Simulation summary

We ran r2SCAN+rVV10 on the barium lanthanum sulfide Ba4LaS5 [I4/m, no. 87] and found that its σ_abs/V for a small spherical nanoparticle in water at λ = 400–700 nm is 0.73 μm²/μm³ and its σ_abs/V for a small spherical nanoparticle in water at λ = 700–1350 nm is 16 μm²/μm³.
When Sc3AgAl3Si2 [P-62m] is calculated with r2SCAN, the σ_abs/V for a small spherical nanoparticle in water at λ = 400–700 nm is 13 μm²/μm³ and the σ_abs/V for a small spherical nanoparticle in water at λ = 700–1350 nm is 4.6 μm²/μm³.
We ran r2SCAN on SrCuIn [C2/m] and found that its σ_abs/V for a small spherical nanoparticle in water at λ = 400–700 nm is 26 μm²/μm³ and its σ_abs/V for a small spherical nanoparticle in water at λ = 700–1350 nm is 5.1 μm²/μm³.
When the hafnium nickel nitride Hf6Ni2N [C2/m, no. 12] is calculated with r2SCAN, the σ_abs/V for a small spherical nanoparticle in water at λ = 400–700 nm is 17 μm²/μm³ and the σ_abs/V for a small spherical nanoparticle in water at λ = 700–1350 nm is 5.0 μm²/μm³.